Formula & Case & Method & C-Al distance of the newly formed bond in the product [Å] \\
\hline
5-coordinate surface site on α-AlF$_{3}$(01$\bar{1}$2) & ligand transfer F* + Ga(CH3)3 → CH3* + GaF(CH3)2, which hands CH3 to a top Al atom (originally bonded to 5 F), lateral cell area of 1.92 nm² & r2SCAN+rVV10 & 1.94 \\